{"formula": "MoMg6", "sg": "Fm-3m", "xc": "MS-PBEl", "electronic density of states near the Fermi level (within about 0.2 eV) [states/eV per atom]": 0.988}
{"formula": "Cs2AgPbBr5Cl", "sg": "I4mm", "xc": "DFT-r2SCAN", "electronic density of states near the Fermi level (within about 0.2 eV) [states/eV per atom]": 0.140, "isotropic shear modulus μ (Hill approximation) [GPa]": 10.68, "Hill Young's modulus E_H [GPa]": 28.24, "single-crystal elastic constant C11 [GPa]": 38.92, "single-crystal elastic constant C12 [GPa]": 21.69, "single-crystal elastic constant C13 [GPa]": 18.28}
{"formula": "MoTeSe", "sg": "Pmn21", "xc": "rSCAN", "electronic density of states near the Fermi level (within about 0.2 eV) [states/eV per atom]": 0.352}
{"formula": "Pd2CuSn", "sg": "P4/mmm", "case": "on the lattice of Pd2AgSn", "xc": "DFT-r2SCAN", "electronic density of states near the Fermi level (within about 0.2 eV) [states/eV per atom]": 0.594}
{"formula": "RuWO5", "sg": "Amm2", "case": "+0.75% biaxial strain in the (100) plane", "xc": "DFT-r2SCAN", "electronic density of states near the Fermi level (within about 0.2 eV) [states/eV per atom]": 0.231, "strain energy per atom [meV atom⁻¹]": 1.959, "mean in-plane stress σ_∥ (positive = tensile) [GPa]": 3.707}
{"formula": "Ti4GeC2P", "sg": "P-6m2", "case": "+1% uniaxial strain along [11-20], other dimensions held", "xc": "DFT-r2SCAN", "electronic density of states near the Fermi level (within about 0.2 eV) [states/eV per atom]": 0.381, "strain energy per atom [meV atom⁻¹]": 1.219, "σ_uniaxial (tensile > 0) [GPa]": 3.074}
{"formula": "FePt3", "sg": "I4/mmm", "xc": "DFT-HSE06", "electronic density of states near the Fermi level (within about 0.2 eV) [states/eV per atom]": 0.574, "near-E_F spin polarization [%]": -32.03, "largest atomic spin magnetic moment [μB]": 3.704, "experiment": "FePt3 (Cu3Au type, Pm-3m): ordered moment = 3.3 μB (for Fe, 0 K, saturation moment)"}
{"formula": "Ta5Cr4Ni", "sg": "P4/mmm", "xc": "BLYP", "electronic density of states near the Fermi level (within about 0.2 eV) [states/eV per atom]": 1.001}
{"formula": "W2RuAg", "sg": "P4/mmm", "xc": "SCAN", "electronic density of states near the Fermi level (within about 0.2 eV) [states/eV per atom]": 0.518, "avg. Fermi velocity v_F [10⁵ m/s]": 5.154}
{"formula": "Pd4SnSb", "sg": "P4mm", "case": "on the lattice of Ag4SnSb", "xc": "DFT-HSE06", "electronic density of states near the Fermi level (within about 0.2 eV) [states/eV per atom]": 0.351}
{"formula": "GaB2As2Sb", "sg": "Imm2", "case": "-0.5% biaxial strain in the (100) plane", "xc": "mTASK", "electronic density of states near the Fermi level (within about 0.2 eV) [states/eV per atom]": 0.026}
{"formula": "PuGa", "sg": "P4/mmm", "xc": "DFT-HSE06", "remark": "not the ground state", "electronic density of states near the Fermi level (within about 0.2 eV) [states/eV per atom]": 0.561, "near-E_F spin polarization [%]": 31.73, "largest atomic spin magnetic moment [μB]": 5.072}
{"formula": "HfTi4MoSi4", "sg": "P4/m", "xc": "DFT-r2SCAN", "electronic density of states near the Fermi level (within about 0.2 eV) [states/eV per atom]": 0.437}
{"formula": "CrAu3", "sg": "Pm-3m", "case": "-2% biaxial strain in the (001) plane", "xc": "DFT-r2SCAN", "electronic density of states near the Fermi level (within about 0.2 eV) [states/eV per atom]": 0.320, "avg. Fermi velocity v_F [10⁵ m/s]": 6.855, "near-E_F spin polarization [%]": -8.50, "largest atomic spin magnetic moment [μB]": 4.040, "atomic orbital magnetic moment (most magnetic element) [μB]": -0.026, "mean in-plane stress σ_∥ (positive = tensile) [GPa]": -2.279}
{"formula": "Cu2CoGaSe4", "sg": "I-42m", "xc": "v2-sregTM", "electronic density of states near the Fermi level (within about 0.2 eV) [states/eV per atom]": 0.382, "near-E_F spin polarization [%]": 53.81, "largest atomic spin magnetic moment [μB]": 2.019}
{"formula": "Sc4BiTeSeS", "sg": "P2/m", "xc": "DFT-HSE06", "electronic density of states near the Fermi level (within about 0.2 eV) [states/eV per atom]": 0.381}
{"formula": "Nb4Zn", "sg": "Fmmm", "xc": "DFT-PBEsol", "electronic density of states near the Fermi level (within about 0.2 eV) [states/eV per atom]": 0.915}
{"formula": "HfTiNi2Si2", "sg": "Amm2", "xc": "DFT-r2SCAN", "electronic density of states near the Fermi level (within about 0.2 eV) [states/eV per atom]": 0.521}
{"formula": "Ta3CrW2C3", "sg": "P3m1", "xc": "SCAN", "electronic density of states near the Fermi level (within about 0.2 eV) [states/eV per atom]": 0.370}
{"formula": "TiNbZn4", "sg": "F-43m", "case": "-4.5% biaxial strain in the (001) plane, other dimensions held", "xc": "DFT-PBEsol", "electronic density of states near the Fermi level (within about 0.2 eV) [states/eV per atom]": 1.004, "strain energy per atom [meV atom⁻¹]": 72.63, "mean in-plane stress σ_∥ (positive = tensile) [GPa]": -19.44}
{"formula": "VMo3Au2", "sg": "P1", "xc": "DFT-r2SCAN", "electronic density of states near the Fermi level (within about 0.2 eV) [states/eV per atom]": 0.682}
{"formula": "Ag3LaZr2", "sg": "P4/mmm", "xc": "BEEF-vdW", "electronic density of states near the Fermi level (within about 0.2 eV) [states/eV per atom]": 1.298}
{"formula": "A15 Cr3Pt", "sg": "Pm-3n", "xc": "rSCAN", "electronic density of states near the Fermi level (within about 0.2 eV) [states/eV per atom]": 1.415}
{"formula": "Ta2Al", "sg": "I4/mmm", "xc": "DFT-HSE06", "electronic density of states near the Fermi level (within about 0.2 eV) [states/eV per atom]": 0.714, "avg. Fermi velocity v_F [10⁵ m/s]": 4.034}